Zn2TeS (Cm) by DD-RSH-CAM with spin-orbit coupling -> calculated bandgap difference (lowest direct − fundamental, DD-RSH-CAM) 0.00 eV